First-principles data

NbCuRb2Te4 (#5) by HSE06 => calculated Eg (direct) 1.73 eV, calculated SOC-corrected band gap 1.39 eV